Calculated properties

| Crystal | Case | Theory | Remark | Energy of the substitutional F above the most stable state of F there [eV] | Energy of the interstitial F above the most stable state of F there [eV] |
|---|---|---|---|---|---|
| F diffusion along the coincidence interface of Ru(0001) with Si-terminated 3C-SiC(111) | matched at 4:3 surface cells, rotated by 30°, SiC strained by 1.4% and 1.4% | DFT (r2SCAN) | this method missed its lab check; an idealized interface | 0.00 | 0.93 |